Calculations on a substrate-free HfO2 film 8 cation layers thick, cut parallel to the (110) plane of the tetragonal P42/nmc crystal (hkl in the 3.6 × 3.6 × 5.2 Å cell setting, O → 2 F substitution at a coverage of 2 per 26 Å² on each surface) with r2SCAN+rVV10 (remark: not checked against measurements; it may have no barrier to the lower form; only metastable) yield a ⟨dM–F⟩ for μ_2-F at the lower-E_vac surface of 2.10 Å, a ⟨q_Bader⟩ of F bound to 2 cations at the lower-E_vac surface of -0.74 e, a ⟨dM–O⟩ for μ_3-O at the lower-E_vac surface of 2.09 Å and a ⟨q_Bader⟩ of O bound to 3 cations at the lower-E_vac surface of -1.32 e. With r2SCAN+rVV10, we obtain for an unsupported (011) nanosheet comprising 12 cationic layers of orthorhombic Pca21-Hf0.5Zr0.5O2 (polarization along c, alternating Hf and Zr planes, 1 F⁻ adsorbed on the positive surface and as many O replaced by F on the negative surface per 37 Å² cell) (remark: not checked against measurements) an average metal–fluorine bond distance for F bonded to 2 cations at the negatively poled surface of 2.20 Å, an average Bader charge of 2-fold cation-coordinated fluorine at the negatively polarized surface of -0.79 e, an average metal–oxygen bond distance for O bonded to 2 cations at the negatively poled surface of 2.03 Å, an average Bader charge of 2-fold cation-coordinated oxygen at the negatively polarized surface of -1.28 e, an average metal–oxygen bond distance for O bonded to 3 cations at the negatively poled surface of 2.11 Å and an average Bader charge of 3-fold cation-coordinated oxygen at the negatively polarized surface of -1.31 e.